| formula | symmetry | functional | remark | result |
|---|---|---|---|---|
| SiHfCN | #8 | r2SCAN | doubtful | density of states within about 0.2 eV of the Fermi energy 0.105 states/eV per atom |
| gamma-CuTi | #129 | r2SCAN | - | density of states within about 0.2 eV of the Fermi energy 0.559 states/eV per atom; mean Fermi speed 3.933 10⁵ m/s |